Calculated properties

[DFT-r2SCAN] V₂MoSi (No. 40) (remark: doubtful): electron-phonon interaction constant lambda = 0.339, 300 K electron mean free path = 3.630 nm
[DFT-PBEsol] PtZnIn (No. 216) (remark: doubtful: two programs disagree under PBEsol): electron-phonon interaction constant lambda = 0.421
[DFT-r2SCAN] Ru3Rh2Al5 (P2/m): electron-phonon interaction constant lambda = 0.276, 300 K electron mean free path = 14.61 nm
[DFT-r2SCAN] VH (No. 66), same cell size and shape as TaH: electron-phonon interaction constant lambda = 0.562, 300 K electron mean free path = 3.345 nm
[DFT-r2SCAN] VW2MoSi8 (Pmmm): electron-phonon interaction constant lambda = 0.209, 300 K electron mean free path = 10.41 nm
[DFT-r2SCAN] GaAl₂N₂P (No. 156), uniaxially strained by -2.25% along [11-20], zero transverse strain (remark: doubtful): electron-phonon interaction constant lambda = 0.145, 300 K electron mean free path = 39.49 nm
[DFT-r2SCAN] HfZrC2 (Pmmn): electron-phonon interaction constant lambda = 0.194, 300 K electron mean free path = 21.87 nm
[DFT-PBEsol] Li2AgAl (F-43m): electron-phonon interaction constant lambda = 0.345, 300 K electron mean free path = 14.01 nm
[DFT-r2SCAN] Sc₆Al₂NO (No. 225): electron-phonon interaction constant lambda = 0.258, 300 K electron mean free path = 6.316 nm
[DFT-PBEsol] Nb2Ru2CN (Pm), on the lattice of Mo2Ru2CN: electron-phonon interaction constant lambda = 0.737, 300 K electron mean free path = 2.394 nm
[DFT-r2SCAN] WCu (P-1): electron-phonon interaction constant lambda = 0.525, 300 K electron mean free path = 4.998 nm
[DFT-r2SCAN] SrCaAuZn (Amm2): electron-phonon interaction constant lambda = 0.311, 300 K electron mean free path = 8.801 nm
[DFT-r2SCAN] IrCd2 (Fm-3m): electron-phonon interaction constant lambda = 0.145, 300 K electron mean free path = 26.80 nm
[DFT-r2SCAN] MgScInSi (No. 47), same cell size and shape as MgScInAl: electron-phonon interaction constant lambda = 0.582, 300 K electron mean free path = 6.019 nm
[DFT-r2SCAN] CaLi₂ (No. 227): electron-phonon interaction constant lambda = 0.218, 300 K electron mean free path = 14.93 nm
[DFT-r2SCAN] AlNiCu₂ (No. 25): electron-phonon interaction constant lambda = 0.196, 300 K electron mean free path = 16.69 nm